CaS3 (calcium trisulfide) (Aea2); DFT (r2SCAN); lattice constant a 6.722 Å; lattice parameter b 7.790 Å; length of lattice vector c 6.842 Å; ρ_calc 2.526 g/cm³; average distance from each atom to its closest neighbor 2.275 Å
ordered Ge0.25Si0.75 (P-4m2); DFT (r2SCAN) (remark: doubtful: two programs disagree under PBEsol); lattice thermal conductivity at 300 K, averaged over x, y and z 87.52 W/(m K); c-axis κ_lat at 300 K 76.38 W/(m K); average κL at 300 K (isotopically pure) 98.14 W/(m K) [expt.: Ge0.25Si0.75 (alloy, amorphous): thermal conductivity = 0.76 W/(m K) (298 K, cross-plane, sputtered film), thermal conductivity = 0.76 W/(m K) (298 K, sputtered film, out-of-plane)]
chalcopyrite zinc germanium diphosphide, -0.5% biaxial strain in the (110) plane; DFT-LDA; strain-induced change in total energy 0.572 meV/atom; mean in-plane stress σ∥ (positive = tensile) -0.968 GPa
VO (P4/nmm), +2.25% shear strain between [100] and [001]; MACE-MPA-0 (machine-learned potential) (remark: doubtful: it relaxed to a cell whose proportions differ from the given one's by over 8%; without LO-TO splitting); highest Γ-point phonon frequency 301 1/cm
GaAl3As3Bi (Pmm2); DFT (PBEsol); cell volume per atom 24.8 Å3/atom
GaAl3As3Sb (P3m1), -2.4% biaxial strain in the (0001) plane; hybrid DFT (HSE06); theoretical minimum vertical band gap 0.997 eV; strain-induced change in total energy 14.35 meV/atom; mean in-plane stress σ∥ (positive = tensile) -4.057 GPa
BiInS3 (R-3); DFT (PBEsol); harmonic mean of the directional hole effective masses 1.020 m0; Hill shear modulus 20.06 GPa; Young's modulus E in the Hill approximation 55.03 GPa; C11 102.4 GPa; C12 61.95 GPa; C13 56.37 GPa
WZnAl2 (I-4m2), +2% biaxial strain in the (001) plane, other dimensions held; DFT (PBEsol); near-Fermi-level density of states (DOS, window half-width ≈ 0.2 eV) 0.147 states/eV per atom; strain-induced change in total energy 13.89 meV/atom; mean in-plane stress σ∥ (positive = tensile) 7.352 GPa
Pt2Te (P63/mmc); r2SCAN+SOC; near-Fermi-level density of states (DOS, window half-width ≈ 0.2 eV) 0.493 states/eV per atom
BaCdH2O2At2 (Cm); DFT (PBEsol); formation energy from the elements -1.38 eV/atom
Cd2SiSeS3 (P1); DFT (r2SCAN) (remark: without LO-TO splitting); highest Γ-point phonon frequency 511 1/cm
Sc2Ru3Sn (Cmmm); OFR2; formation energy from the elements -0.49 eV/atom